| crystal | symmetry | system | functional | T_c (isotropic Migdal–Eliashberg) [K] |
|---|---|---|---|---|
| TaNbC2 | R-3m | - | isotropic Eliashberg theory in r2SCAN | 12.6 |
| Ti6SiN4 | Cmcm | - | isotropic Eliashberg theory in r2SCAN | 3.9 |
| Ti2V3C5 | R-3m | - | isotropic Eliashberg theory in PBEsol | 11.5 |
| YRuSi3 | I4mm | spin-orbit: if heavy | isotropic Eliashberg theory in r2SCAN | 3.4 |
| Mo2TcSi | P4_2/mmc | spin-orbit: if heavy | isotropic Eliashberg theory in r2SCAN | 3.4 |
| LiGa2Ge2 | I-42d | - | isotropic Eliashberg theory in r2SCAN | 1.3 |
| NiAl2 | Fm-3m | - | isotropic Eliashberg theory in r2SCAN | 0.0 |
| Sc2Tc3Ru | P63/mmc | - | isotropic Eliashberg theory in r2SCAN | 13.4 |
| Ti4GaN2 | Cmcm | - | isotropic Eliashberg theory in r2SCAN | 0.0 |
| Zr2Nb4In | Cmmm | - | isotropic Eliashberg theory in r2SCAN | 16.2 |
| Zr2O | Pnnm | - | isotropic Eliashberg theory in r2SCAN | 0.0 |
| ScIn2S4 | Cmmm | - | isotropic Eliashberg theory in r2SCAN | 0.1 |